First-principles data

Crystal; Space group; System; Method; Remark; Electron effective mass [mₑ]
KRbBi2F8; P2/m; -; DFT (r2SCAN); doubtful; 1.34
TiNaTlF6; F-43m; -; DFT (PBE); doubtful; 8.83
Al4P2AsSb; Pmm2; at 3 GPa; DFT (PBE); -; 0.27
BaSrTi2O6; P4/mmm; +3% shear strain between [110] and [001]; GLLB-SC; doubtful: the result may have an error that comes from the set-up or the analysis; 0.77
Cd4SSeTe2; Pm; -; DFT (PBE); -; 0.07
MnPS3; C2/m; +0.75% uniaxial strain along [010]; DFT (LDA); -; 1.40
Ba2TiSnO6; Pmm2; -1.6% uniaxial strain along [001]; DFT (r2SCAN); -; 1.21
Zn3STe2; C222; -; DFT (PBE); -; 0.10